DFT results

- Li4K2AsSb (Pmm2), Si_Sb defect, site fraction 1/4: DD-PBE0 computed energy separation between the highest filled and lowest empty states 0.851 eV, net spin magnetisation per cell 1 μ_B, highest spin magnetic moment among all atomic sites 0.326 μ_B
- FeCs4O3 (P-1), O_i^0 defect, 32-atom supercell: HSEsol computed energy separation between the highest filled and lowest empty states 1.531 eV, net spin magnetisation per cell 16 μ_B, highest spin magnetic moment among all atomic sites 3.879 μ_B